Calculated properties

Within DFT-r2SCAN, a near-interface H interstitial at coherently strained Al0.25Ga0.75As on GaAs(001) (5.6 Å into the Al0.25Ga0.75As from interface 1, bonded to 1 As + 1 Ga at charge +1, bonded to 1 Al at charge -1) (remark: one site in one model; the same calculation in HSE06 missed its lab check) is found to have a (+1/-1) charge transition level above the VBM of GaAs of 0.47 eV.
Within DFT-HSE06, an As dangling bond (backed by two Ga) near the interface of Al2O3 on As-terminated GaAs(001) (0.7 Å into the GaAs from interface 1, the upper As-terminated (001) face of GaAs against Al2O3) (remark: one site in one model; this method failed its lab check on Si and SiC) is found to have a (+1/-1) charge transition level above the VBM of GaAs of 0.86 eV, a trap level (+1/-1) below EC of GaAs of 0.39 eV, an E(+1/-1) − EV, with EV of amorphous Al2O3 of 4.84 eV and a (+1/-1) charge transition level below the CBM of amorphous Al2O3 of 0.59 eV.